Computed values

[DFT-PBEsol] Fe8Co2Si (space group C2/m, monoclinic), (100) face, thickness t = 6.9 Å: theoretical bandgap = 0.00 eV
[DFT-HSE06] Pt6In8Si (space group R-3): theoretical bandgap = 0.00 eV
[HSE12s] Y7ScSi8 (space group Pmm2, orthorhombic), middle impurity pair: DOS near EF (about ±0.4 eV) = 0.433 states/eV per atom
[DFT-r2SCAN] Y2Ni12P7 (space group P-6, hexagonal), P-site S (3-fold site), site fraction 1/14: a-axis lattice constant = 9.001 Å, c = 3.682 Å, average nearest-neighbor distance at the 3-coordinate dopant site = 2.247 Å, relative change in mean atomic volume = 0.847 %
[DFT-HSE06] ScBi2S4Br (space group C2/m), Te substituting for Br, 1 in 6: a-axis lattice constant = 12.68 Å, b lattice parameter = 3.837 Å, c = 9.643 Å, average nearest-neighbor distance at the 14-coordinate dopant site = 3.732 Å, relative change in mean atomic volume = 0.433 %
[rMS-RPBEl] FeCoP4 (space group P2/m, monoclinic), neutral Co vacancy, relative to the pure elements, supercell of 24 atoms (remark: doubtful: it includes the strain energy of another functional's geometry): E_f = 3.52 eV
[DFT-HSE06] Ru2Co3, (100) film, roughly 11 Å in thickness, a {211} face of the cubic parent, outermost ruthenium substituted with copper: magnetization M = 1.55 Bohr magnetons per atom
[DFT-r2SCAN] HfTiGaSi2 (space group Cm, monoclinic): DOS near EF (about ±0.4 eV) = 0.460 states/eV per atom, formation energy referenced to the Immm phases of Hf2GaSi2 and Ti2GaSi2 = 11.99 meV atom⁻¹